First-principles data

formula  space group  functional  remark  theoretical E_gap with SO coupling [eV]
MnPt8Zn2  C2/m  r2SCAN meta-GGA  -  0.00
InNiSe3Ta  P21/m  HSE06 hybrid DFT  -  0.00
Bi4Ca3Rh2  C2/m  HSE06 hybrid DFT  -  0.00
Tb2Os3Si5  P4/mnc  r2SCAN meta-GGA  4f levels left out  0.00
K2AgSnBr6  I4/m  r2SCAN+rVV10  -  0.00
Sr2Pd4SnSb3  P-4m2  r2SCAN meta-GGA  -  0.00
Se4Sn4Te  I4/m  HSE06 hybrid DFT  -  0.00
F5Pu2  Ibam  r2SCAN+U  -  0.00
CaPd3Te  P21/m  HSE06 hybrid DFT  -  0.00
CaNi2O12Sr3W2  P1  HSE06 hybrid DFT  -  4.33
HfPd2Sc  P4/mmm  r2SCAN meta-GGA  -  0.00
C2Hf3Zr  R-3m  r2SCAN meta-GGA  -  0.00
BaCaPtSi3  Fmmm  r2SCAN meta-GGA  -  0.00
BaBiO3  Imma  HSE06 hybrid DFT  -  0.00
AsRh2Sb  Pmc21  HSE06 hybrid DFT  -  0.00
Mn6PtRu  P4/mmm  r2SCAN meta-GGA  -  0.00
GeSn3  P-4m2  HSE06 hybrid DFT  -  0.00
NiO6Pt2  P-31m  r2SCAN+U  -  0.00
F4YbZn  P21/c  r2SCAN meta-GGA  -  0.00
La2Rh4Sn3Y  P-4m2  r2SCAN meta-GGA  -  0.00
RhPt6Cu2  P42/mnm  r2SCAN meta-GGA  -  0.00
AuSn3Se4  I4/mmm  r2SCAN+rVV10  -  0.00
SbSc5  P-62m  r2SCAN meta-GGA  -  0.00
ILa  P63/mmc  HSE06 hybrid DFT  -  0.00
SrMg5Br12  C2/m  HSE06 hybrid DFT  -  5.27
Au4Ge2La3  C2/m  r2SCAN meta-GGA  -  0.00
Ba2In4Pt3Rh  P-4m2  r2SCAN meta-GGA  -  0.00
Ba2Se5Te2  Imma  HSE06 hybrid DFT  -  0.00
Sr4Pt2Al3  C2/m  r2SCAN meta-GGA  -  0.00
GaSe5SnSr2  Cmc21  HSE06 hybrid DFT  -  0.00
PbPd6Sc  P4/mmm  r2SCAN meta-GGA  -  0.00
Y4GeSiTe2  P2/m  r2SCAN+rVV10  -  0.00